Simulation summary

Task: estimate the r2SCAN + Landauer transport result for the (10-15)[1-210] symmetric tilt grain boundary in hcp Ru (remark: this method missed its lab check; may not be converged).
Answer: specific resistance 0.693 fΩ m², mean electron reflection probability 54.7 % and Landauer conductance per area 0.7893 ×10¹⁵ S/m²